Formula & System & Functional & Total magnetic moment per atom [μB per atom] \\
\hline
PtCo$_2$ & (110)-oriented slab, about 7 Å thick ({100} on the underlying cubic axes), with Fe for the outermost Co & BEEF-vdW & 1.7 \\